First-principles data

Task: estimate the r²SCAN+rVV10 result for Cd<sub>2</sub>GeI<sub>6</sub> (space group R-3m).
Answer: mean atoms-in-molecules (AIM) charge on Cd 0.90 e, mean atoms-in-molecules (AIM) charge on Ge 0.75 e and mean atoms-in-molecules (AIM) charge on I -0.42 e

Q: What does r²SCAN+U+rVV10 give for CrSrTl<sub>2</sub>Cl<sub>6</sub> (space group P-1)?
A: The zz component of the Tl electric-field-gradient tensor in its principal axis system is 2.64 ×10²¹ V/m², the asymmetry parameter of the electric field gradient at Tl is 0.63, the zz component of the Sr electric-field-gradient tensor in its principal axis system is -2.36 ×10²¹ V/m², the asymmetry parameter of the electric field gradient at Sr is 0.45, the absolute value of the nuclear quadrupole coupling constant of strontium is 17.4 MHz and the highest NQR transition frequency for Sr is 2.85 MHz.

Q: What does DFT-HSE06 give for AgRb<sub>3</sub>S<sub>2</sub> (space group Ibam)?
A: The theoretical E<sub>gap</sub> is 2.89 eV.

Q: What does DFT-r2SCAN give for AuCa<sub>3</sub>N (space group Pnma)?
A: The reflectivity for light of wavelength 450 nm is 31 %, the reflectivity for light of wavelength 550 nm is 13 %, the reflectivity for light of wavelength 633 nm is 18 % and the reflectivity for light of wavelength 650 nm is 23 %.

Task: estimate the DFT-r2SCAN result for CrLa<sub>6</sub>O<sub>12</sub> (space group R-3).
Answer: absolute value of the nuclear quadrupole coupling constant of chromium 4.80 MHz and highest NQR transition frequency for Cr 2.40 MHz

Q: What does DFT-r2SCAN give for Ni<sub>2</sub>Mg<sub>3</sub>Y (space group C2/m)?
A: The L* is 81, the a* coordinate in CIELAB color space is 2, the b* value is 3 and the CIELAB chroma C* is 3.

Task: estimate the r²SCAN+rVV10 result for Ce(SO<sub>4</sub>)<sub>2</sub>·4H<sub>2</sub>O (space group Fddd).
Answer: mean atomic volume 9.7 A^3/atom

Q: What does DFT-r2SCAN give for Sn<sub>3</sub>Pt<sub>4</sub>MnBa<sub>2</sub> (space group P-4m2)?
A: The per-atom electron population of the occupied Ba(5p) states is 6.0, the Ba 5p-band center vs. E<sub>F</sub> (occupied states) is -13.41 eV, the per-atom electron population of the occupied Mn(3d) states is 5.4, the Mn 3d-band center vs. E<sub>F</sub> (occupied states) is -3.51 eV, the per-atom electron population of the occupied Pt(5d) states is 9.2 and the Pt 5d-band center vs. E<sub>F</sub> (occupied states) is -3.22 eV.

Q: What does DFT-r2SCAN give for LaYMg2Au4 (space group R-3m)?
A: The spectral width of the indefinite-permittivity range is 0.00 eV and the average interband ε₂ between 800 and 2500 nm is 25.

Q: What does DFT-r2SCAN give for Ru<sub>2</sub>TaHf<sub>3</sub> (space group P4/mmm)?
A: The E<sub>form</sub> is -0.53 eV atom⁻¹.

Task: estimate the DFT-r2SCAN result for IrCo<sub>3</sub> (space group I4/mmm).
Answer: imaginary dielectric function ε<sub>2</sub> (interband only) at 0.5 eV 65, imaginary dielectric function ε<sub>2</sub> (interband only) at 0.75 eV 42, imaginary dielectric function ε<sub>2</sub> (interband only) at 1 eV 33, imaginary dielectric function ε<sub>2</sub> (interband only) at 1.25 eV 33, imaginary dielectric function ε<sub>2</sub> (interband only) at 1.5 eV 32 and imaginary dielectric function ε<sub>2</sub> (interband only) at 2 eV 25

Q: What does DFT-HSE06 give for TlBCl<sub>4</sub> (space group P-42<sub>1</sub>c)?
A: The theoretical E<sub>g</sub> (direct) is 5.77 eV, the theoretical electronic band gap E<sub>g</sub> with SOC included is 5.29 eV and the theoretical smallest direct gap including spin–orbit coupling (SOC) is 5.31 eV.